Simulation summary

DFT-r2SCAN predicts that B19 MoPt has a near-Fermi-level density of states (DOS, window half-width ≈ 0.2 eV) of 0.660 states/eV per atom and an average electron speed at the Fermi level of 4.002 10⁵ m/s.
AM05 gives HfRhCoGa in No. 216 (+3.6% shear, axes [110] and [001]) a near-Fermi-level density of states (DOS, window half-width ≈ 0.2 eV) of 0.614 states/eV per atom, an average electron speed at the Fermi level of 3.245 10⁵ m/s, a spin polarization near the Fermi level of 18.45 % and a maximum site-projected spin moment of 0.632 μ_B.
DFT-r2SCAN gives L10 VRh (P = 3 GPa) a near-Fermi-level density of states (DOS, window half-width ≈ 0.2 eV) of 1.024 states/eV per atom and an average electron speed at the Fermi level of 4.602 10⁵ m/s.
DFT (LDA) gives Mn6CN2 in P-31m (remark: doubtful: it relaxed to a cell whose proportions differ from the given one's by over 8%) a near-Fermi-level density of states (DOS, window half-width ≈ 0.2 eV) of 1.100 states/eV per atom, a Voigt–Reuss–Hill shear modulus of 163.1 GPa, a VRH Young's modulus of 425.1 GPa, a C11 of 546.4 GPa, a C12 of 236.8 GPa and a C13 of 272.7 GPa.
OFR2 predicts that 1T-niobium(IV) sulfide (+2.4% [11̄00] uniaxial strain) has a near-Fermi-level density of states (DOS, window half-width ≈ 0.2 eV) of 0.646 states/eV per atom and an average electron speed at the Fermi level of 4.236 10⁵ m/s.
DFT-r2SCAN predicts that TaNbW2 in Fm-3m has a near-Fermi-level density of states (DOS, window half-width ≈ 0.2 eV) of 0.704 states/eV per atom and an average electron speed at the Fermi level of 6.936 10⁵ m/s.
DFT-PBEsol predicts that AgCu₂Al in No. 6 (+2.4% [010] uniaxial strain) has a near-Fermi-level density of states (DOS, window half-width ≈ 0.2 eV) of 0.278 states/eV per atom and a longitudinal stress in uniaxial tension (+) or compression (−) of 1.137 GPa.
vdW-DF3-opt1 gives WPt₄Cu₃ in No. 139 a near-Fermi-level density of states (DOS, window half-width ≈ 0.2 eV) of 0.541 states/eV per atom.
DFT (LDA) predicts that Zr₆AgAu in No. 200 has a near-Fermi-level density of states (DOS, window half-width ≈ 0.2 eV) of 1.205 states/eV per atom.
PBEsol+SOC gives UNiGa₅ in No. 123 (remark: not the ground state) a near-Fermi-level density of states (DOS, window half-width ≈ 0.2 eV) of 1.053 states/eV per atom and a maximum absolute site-resolved orbital moment m_orb of 0.643 μ_B.
HSEsol gives HfPd₂In in No. 123 (+0.75% [100] uniaxial strain) a near-Fermi-level density of states (DOS, window half-width ≈ 0.2 eV) of 0.342 states/eV per atom, an average electron speed at the Fermi level of 5.424 10⁵ m/s, a strain energy per atom of 0.171 meV per atom and a longitudinal stress in uniaxial tension (+) or compression (−) of 0.506 GPa.
DFT-r2SCAN gives ScCd2Zn in Fm-3m (on the lattice of ScAu2Zn) a near-Fermi-level density of states (DOS, window half-width ≈ 0.2 eV) of 0.306 states/eV per atom, an average electron speed at the Fermi level of 7.937 10⁵ m/s, a Voigt–Reuss–Hill shear modulus of 37.54 GPa, a VRH Young's modulus of 101.6 GPa, a C11 of 136.2 GPa and a C12 of 105.2 GPa.
DFT-PBEsol gives PtCuPTe₂ in No. 36 a near-Fermi-level density of states (DOS, window half-width ≈ 0.2 eV) of 0.235 states/eV per atom, a Voigt–Reuss–Hill shear modulus of 30.91 GPa, a VRH Young's modulus of 84.26 GPa, a Poisson's ratio (Voigt–Reuss–Hill average) of 0.363, a polycrystalline P-wave velocity of 4.097 km s⁻¹ and a polycrystalline transverse sound velocity of 1.899 km s⁻¹.
MS1 predicts that MnCu₃Zn₄ in No. 123 (-1.5% biaxial strain parallel to (100)) has a near-Fermi-level density of states (DOS, window half-width ≈ 0.2 eV) of 0.317 states/eV per atom, a spin polarization near the Fermi level of -23.16 % and a maximum site-projected spin moment of 2.899 μ_B.
DFT-PBEsol predicts that Ta₂NiAs in No. 11 has a near-Fermi-level density of states (DOS, window half-width ≈ 0.2 eV) of 0.516 states/eV per atom.
DFT (LDA) gives AuAsSe in No. 11 a near-Fermi-level density of states (DOS, window half-width ≈ 0.2 eV) of 0.396 states/eV per atom.
DFT-r2SCAN gives PdRu in No. 164 a near-Fermi-level density of states (DOS, window half-width ≈ 0.2 eV) of 1.282 states/eV per atom, a Voigt–Reuss–Hill shear modulus of 82.84 GPa, a VRH Young's modulus of 223.2 GPa, a C11 of 409.3 GPa, a C12 of 191.9 GPa and a C13 of 150.0 GPa.
r²SCAN+SOC gives Nb₅C₄N in No. 166 (P = 10 GPa) a near-Fermi-level density of states (DOS, window half-width ≈ 0.2 eV) of 0.358 states/eV per atom.
TASK predicts that Mn₂IrCo₂PdGa₂ in No. 115 (P = 8 GPa) has a near-Fermi-level density of states (DOS, window half-width ≈ 0.2 eV) of 0.336 states/eV per atom, a spin polarization near the Fermi level of -8.30 % and a maximum site-projected spin moment of 3.748 μ_B.
DFT-PBEsol gives Y₃PdNiCuSi₃ in No. 174 ((0001) biaxial strain, ε_∥ = +2.4%, ε_⊥ = 0) a near-Fermi-level density of states (DOS, window half-width ≈ 0.2 eV) of 0.328 states/eV per atom, a strain energy per atom of 14.22 meV per atom and an average of the two in-plane principal stresses (tension taken as positive) of 5.238 GPa.
rev-vdW-DF2 gives ZrHfSnTe₆ in No. 156 a near-Fermi-level density of states (DOS, window half-width ≈ 0.2 eV) of 0.347 states/eV per atom, a Voigt–Reuss–Hill shear modulus of 13.55 GPa, a VRH Young's modulus of 34.86 GPa, a C11 of 68.00 GPa, a C12 of 23.07 GPa and a C13 of 13.02 GPa.
DFT-PBEsol gives WPt₃ in No. 194 a near-Fermi-level density of states (DOS, window half-width ≈ 0.2 eV) of 0.578 states/eV per atom.
DFT (LDA) predicts that Sr₄AuCu₃ in No. 25 has a near-Fermi-level density of states (DOS, window half-width ≈ 0.2 eV) of 0.521 states/eV per atom.
AM05 gives NiAuPd₃In in No. 187 a near-Fermi-level density of states (DOS, window half-width ≈ 0.2 eV) of 0.502 states/eV per atom.